Calculations on an In atom (bonded to 6 O at 2.07 to 2.42 Å) in In-Zn-O in the amorphous phase (In:Zn at. ratio 5:1) (quenched structure 3, no defects) with r2SCAN with semicore states (remark: such values missed their lab check, which had only other elements; a learned potential made the glass) yield a quadrupole coupling constant C_Q of ¹¹⁵In of 156 MHz.